We ran r2SCAN on Ba3Rh4Ge4 (space group I-43m) and found that its plasma frequency is 2.25 eV, its rms Fermi velocity is 3.04 ×10⁵ m/s and its resistivity times mean free path is 33.3 ×10⁻¹⁶ Ω m².
We ran r2SCAN on CaPdGa3 (space group Cmcm) and found that its plasma frequency is 4.16 eV, its rms Fermi velocity is 7.06 ×10⁵ m/s, its resistivity times mean free path is 21.3 ×10⁻¹⁶ Ω m², its lowest plasma frequency is 3.86 eV, its highest plasma frequency is 4.47 eV and its resistivity times mean free path along best axis is 19.5 ×10⁻¹⁶ Ω m².